{"formula": "α-Fe2O3", "case": "start: r²SCAN", "xc": "DFT (r2SCAN)", "band gap of the r2SCAN starting point for G0W0 [eV]": 1.51}
{"formula": "Eu11Zn6Sb12", "sg": "C2/m, No. 12", "xc": "r2SCAN+rVV10", "theoretical density [g/cm3]": 7.09, "E_hull (compound itself excluded from the hull) [meV atom⁻¹]": 0, "energy of cohesion [eV/atom]": 3.39, "electronic density of states at the Fermi level N(E_F) [per eV per atom]": 0.17}
{"formula": "BaScO3", "sg": "Pm-3m, No. 221", "xc": "HSE06", "theoretical density [g/cm3]": 5.25, "E_hull (compound itself excluded from the hull) [meV atom⁻¹]": 217}
{"formula": "Zn4TeSe3", "sg": "R3m, No. 160", "xc": "r2SCAN", "theoretical density [g/cm3]": 5.38, "E_hull (compound itself excluded from the hull) [meV atom⁻¹]": 23, "energy of cohesion [eV/atom]": 2.72}
{"formula": "Fe3Co", "sg": "P4/mmm, No. 123", "xc": "r2SCAN", "bulk modulus K [GPa]": 198}
{"formula": "Ag4SnTe5", "sg": "I4/m", "case": "neutral Ag vacancy", "xc": "r2SCAN+rVV10", "total magnetic moment change ΔM upon vacancy formation [μ_B]": 0.00}
{"formula": "α-LiBi", "xc": "r2SCAN+rVV10", "mean formation energy of a set of vacancies [eV]": 0.50}
{"formula": "CaCe3Se4", "sg": "C2/m, No. 12", "xc": "r2SCAN+rVV10", "maximum local magnetic moment [μ_B]": 1.09, "magnetisation μ_0M [T]": 0.00, "abs(P(E_F)) [%]": 0.00, "min(E_non-FM) − E_FM [meV per magnetic atom]": -6}
{"formula": "CaCu9Sn4", "sg": "I4/mcm, No. 140", "xc": "r2SCAN", "mean atomic volume [Å3/atom]": 16.2}
{"formula": "NiRh3Zn4", "sg": "P4/mmm, No. 123", "xc": "RPBE", "ΔE_H (RPBE) [eV]": -0.50, "adsorption energy of OH calculated with the RPBE functional [eV]": 0.20, "DFT-RPBE adsorption energy of atomic hydrogen minus that of OH [eV]": -0.69}
{"formula": "Bi2Pt2O7", "sg": "Fd-3m, No. 227", "case": "V_O^{×} center, in the oxygen-rich limit", "xc": "r2SCAN", "E_f [eV]": 2.17}
{"formula": "PbTeSe3", "sg": "Pnma, No. 62", "xc": "HSE06", "computed minimum direct band gap [eV]": 1.46}
{"formula": "AgMgInTe3", "sg": "C2221", "xc": "r2SCAN+rVV10", "net magnetization [μB per atom]": 0.00}
{"formula": "CaPdPb", "sg": "Pnma, No. 62", "case": "spin polarisation off", "xc": "r2SCAN+rVV10", "formation enthalpy [eV/atom]": -0.69}
{"formula": "HfNF", "sg": "R-3m", "xc": "HSE06", "formation enthalpy [eV/atom]": -2.59}
{"formula": "ScAlN2", "sg": "Pmc21", "xc": "HSE06", "computed E_gap [eV]": 4.23}
{"formula": "MgFeGaO4", "sg": "Imma, No. 74", "xc": "r2SCAN", "bulk modulus K [GPa]": 179}
{"formula": "V2Se3S", "sg": "Pm", "xc": "r2SCAN+rVV10", "sliding energy barrier [meV/Å^2]": 3.38, "energy barrier for interlayer sliding at the more resistant gap if two exist [meV/Å^2]": 3.38}
{"formula": "FeCo4Al", "sg": "P3m1, No. 156", "xc": "r2SCAN+rVV10", "remark": "65% if the elements aren't told apart", "area fraction of the dominant facet family in the Wulff shape [%]": 36}
{"formula": "Fe4Ni", "sg": "Fmmm, No. 69", "case": "(113) facet", "xc": "r2SCAN", "E_vac − E_F [eV]": 4.45}
{"formula": "γ-Ni", "experiment": "density 8.9 g/cm³ (fcc, 298 K), cohesive energy 4.46 eV per atom", "xc": "r2SCAN+rVV10", "theoretical density [g/cm3]": 9.38, "E_hull (compound itself excluded from the hull) [meV atom⁻¹]": -1, "energy of cohesion [eV/atom]": 4.89, "electronic density of states at the Fermi level N(E_F) [per eV per atom]": 1.15}
{"formula": "Co3Al2B2", "sg": "Cmmm, No. 65", "xc": "r2SCAN", "bulk modulus K [GPa]": 206}
{"formula": "As2Te2Se", "sg": "R-3m, No. 166", "xc": "r2SCAN+D4", "net magnetization [μB per atom]": 0.00}
{"formula": "Heusler ScPd2Al", "sg": "Fm-3m", "xc": "LDA", "bulk modulus K [GPa]": 158}